According to r2SCAN+rVV10, AlCuSrTe₃ in No. 11 has an elastic modulus c44 of 27.5 GPa, an elastic modulus c55 of 27.2 GPa, an elastic modulus c66 of 29.7 GPa, an elastic modulus c15 of 1.4 GPa, an elastic modulus c25 of 2.6 GPa and an elastic modulus c35 of 6.6 GPa.
At the r2SCAN level, GeO₄Rh in No. 109 shows an elastic modulus c11 of 516 GPa, an elastic modulus c12 of 47.0 GPa, an elastic modulus c13 of 167 GPa, an elastic modulus c33 of 559 GPa, an elastic modulus c44 of 136 GPa and an elastic modulus c66 of 42.8 GPa.
At the r2SCAN level, Ag₃CaGa₂ in No. 65 shows an elastic modulus c11 of 120 GPa, an elastic modulus c12 of 50.1 GPa, an elastic modulus c13 of 46.6 GPa, an elastic modulus c22 of 112 GPa, an elastic modulus c23 of 52.3 GPa and an elastic modulus c33 of 157 GPa.
According to r2SCAN, CoPY in No. 194 has an elastic modulus c11 of 253 GPa, an elastic modulus c12 of 124 GPa, an elastic modulus c13 of 73.7 GPa, an elastic modulus c33 of 173 GPa and an elastic modulus c44 of 63.0 GPa.
According to r2SCAN, BiO₆SbSr in No. 163 has an elastic modulus c11 of 207 GPa, an elastic modulus c12 of 103 GPa, an elastic modulus c13 of 50.7 GPa, an elastic modulus c33 of 93.5 GPa, an elastic modulus c44 of 39.3 GPa and an elastic modulus c15 of 13.4 GPa.
According to r2SCAN+rVV10, C₂₄H₃₈Br₂NiO₂P₂ in No. 2 has an elastic modulus c44 of 7.1 GPa, an elastic modulus c55 of 4.8 GPa, an elastic modulus c66 of 6.4 GPa, an elastic modulus c14 of 1.8 GPa, an elastic modulus c15 of -2.9 GPa and an elastic modulus c16 of -0.7 GPa.
According to r2SCAN, LaS₂Sc in No. 166 has an elastic modulus c11 of 151 GPa, an elastic modulus c12 of 41.7 GPa, an elastic modulus c13 of 80.0 GPa, an elastic modulus c33 of 132 GPa, an elastic modulus c44 of 74.2 GPa and an elastic modulus c14 of 28.5 GPa.
At the r2SCAN level, Ca3Cu4Zn2 in C2/m shows an elastic modulus c11 of 81.2 GPa, an elastic modulus c12 of 34.4 GPa, an elastic modulus c13 of 33.2 GPa, an elastic modulus c22 of 108 GPa, an elastic modulus c23 of 57.3 GPa and an elastic modulus c33 of 93.7 GPa.
At the r2SCAN level, Zr3Rh2Ir in Cmmm shows an elastic modulus c44 of 47.1 GPa, an elastic modulus c55 of 47.8 GPa and an elastic modulus c66 of 0.8 GPa.
According to r2SCAN+rVV10, Ti2VS6 in P-1 has an elastic modulus c24 of 11.5 GPa, an elastic modulus c25 of 5.9 GPa, an elastic modulus c26 of -19.8 GPa, an elastic modulus c34 of 8.9 GPa, an elastic modulus c35 of 30.4 GPa and an elastic modulus c36 of 1.5 GPa.
According to r2SCAN, AgMg₂Pd₅ in No. 139 has an elastic modulus c11 of 190 GPa, an elastic modulus c12 of 81.4 GPa, an elastic modulus c13 of 127 GPa, an elastic modulus c33 of 158 GPa, an elastic modulus c44 of 71.8 GPa and an elastic modulus c66 of 34.7 GPa.
At the r2SCAN level, Co₂Y₆Zn in No. 71 shows an elastic modulus c44 of 29.1 GPa, an elastic modulus c55 of 32.2 GPa and an elastic modulus c66 of 28.1 GPa.
At the r2SCAN level, MnNbP₂ in No. 62 shows an elastic modulus c11 of 201 GPa, an elastic modulus c12 of 82.4 GPa, an elastic modulus c13 of 70.4 GPa, an elastic modulus c22 of 304 GPa, an elastic modulus c23 of 93.5 GPa and an elastic modulus c33 of 248 GPa.
According to r2SCAN+rVV10, C₁₀H₁₆O₂ in No. 9 has an elastic modulus c44 of 13.1 GPa, an elastic modulus c55 of 10.4 GPa, an elastic modulus c66 of 7.8 GPa, an elastic modulus c15 of 0.4 GPa, an elastic modulus c25 of -0.5 GPa and an elastic modulus c35 of -0.6 GPa.
At the r2SCAN+U level, kröhnkite-type Na₂Fe(SO₄)₂·2H₂O shows an elastic modulus c46 of -1.9 GPa.
At the r2SCAN+U level, BCoHO₉P₂Pb in No. 2 shows an elastic modulus c45 of -4.6 GPa, an elastic modulus c46 of -7.1 GPa and an elastic modulus c56 of -5.4 GPa.
At the r2SCAN+rVV10 level, Te₆Y₅ in No. 12 shows an elastic modulus c11 of 95.2 GPa, an elastic modulus c12 of 24.4 GPa, an elastic modulus c13 of 39.2 GPa, an elastic modulus c22 of 94.6 GPa, an elastic modulus c23 of 38.0 GPa and an elastic modulus c33 of 79.4 GPa.
According to r2SCAN+rVV10, CdClF₂Tl in No. 99 has an elastic modulus c11 of 94.9 GPa, an elastic modulus c12 of 41.4 GPa, an elastic modulus c13 of 33.5 GPa, an elastic modulus c33 of 57.2 GPa, an elastic modulus c44 of 6.4 GPa and an elastic modulus c66 of 26.4 GPa.
At the r2SCAN level, MnZn₅ in No. 8 shows an elastic modulus c11 of 155 GPa, an elastic modulus c12 of 56.7 GPa, an elastic modulus c13 of 68.1 GPa, an elastic modulus c22 of 127 GPa, an elastic modulus c23 of 68.0 GPa and an elastic modulus c33 of 141 GPa.
According to r2SCAN, Zr5TaSi4 in P4/m has an elastic modulus c11 of 308 GPa, an elastic modulus c12 of 71.3 GPa, an elastic modulus c13 of 95.1 GPa, an elastic modulus c33 of 218 GPa, an elastic modulus c44 of 120 GPa and an elastic modulus c66 of 96.8 GPa.
At the r2SCAN level, Ba₃Mg₂Zn₄ in No. 12 shows an elastic modulus c46 of -3.5 GPa.
At the r2SCAN level, Cr₃GaMg₂S₈ in No. 166 shows an elastic modulus c11 of 144 GPa, an elastic modulus c12 of 62.0 GPa, an elastic modulus c13 of 52.5 GPa, an elastic modulus c33 of 157 GPa, an elastic modulus c44 of 31.2 GPa and an elastic modulus c14 of 13.1 GPa.
At the r2SCAN level, Ca2NiRhGa in Imm2 shows an elastic modulus c11 of 137 GPa, an elastic modulus c12 of 46.2 GPa, an elastic modulus c13 of 69.7 GPa, an elastic modulus c22 of 103 GPa, an elastic modulus c23 of 39.1 GPa and an elastic modulus c33 of 122 GPa.
At the r2SCAN level, LaPtZn2Ga in Imm2 shows an elastic modulus c44 of 41.1 GPa, an elastic modulus c55 of 34.5 GPa and an elastic modulus c66 of 9.0 GPa.
According to r2SCAN+rVV10, C₄H₁₀I₃NZr in No. 2 has an elastic modulus c24 of 0.2 GPa, an elastic modulus c25 of -0.3 GPa, an elastic modulus c26 of -0.1 GPa, an elastic modulus c34 of 1.6 GPa, an elastic modulus c35 of -2.8 GPa and an elastic modulus c36 of -0.4 GPa.
At the r2SCAN+rVV10 level, BiScSe₃ in No. 11 shows an elastic modulus c46 of 2.7 GPa.
At the r2SCAN+rVV10 level, C₁₆H₃₀N₄O₂S₂ in No. 2 shows an elastic modulus c44 of 6.5 GPa, an elastic modulus c55 of 5.9 GPa, an elastic modulus c66 of 5.4 GPa, an elastic modulus c14 of -2.5 GPa, an elastic modulus c15 of -1.1 GPa and an elastic modulus c16 of -0.4 GPa.
According to r2SCAN, Y5Sn11 in Immm has an elastic modulus c11 of 117 GPa, an elastic modulus c12 of 58.7 GPa, an elastic modulus c13 of 34.5 GPa, an elastic modulus c22 of 103 GPa, an elastic modulus c23 of 40.9 GPa and an elastic modulus c33 of 89.5 GPa.
At the r2SCAN level, KNa₂NiO₂ in No. 14 shows an elastic modulus c46 of -11.4 GPa.
According to r2SCAN+rVV10, C₁₂H₁₂AlCl₂N in No. 4 has an elastic modulus c44 of 6.5 GPa, an elastic modulus c55 of 6.2 GPa, an elastic modulus c66 of 10.0 GPa, an elastic modulus c15 of -0.2 GPa, an elastic modulus c25 of 0.2 GPa and an elastic modulus c35 of -2.6 GPa.
According to r2SCAN, Ga₁₆Ir₇Sc₆ in No. 225 has an elastic modulus c11 of 177 GPa, an elastic modulus c12 of 129 GPa and an elastic modulus c44 of 73.9 GPa.
According to r2SCAN, B₃NbZr in No. 63 has an elastic modulus c11 of 456 GPa, an elastic modulus c12 of 137 GPa, an elastic modulus c13 of 146 GPa, an elastic modulus c22 of 563 GPa, an elastic modulus c23 of 84.6 GPa and an elastic modulus c33 of 559 GPa.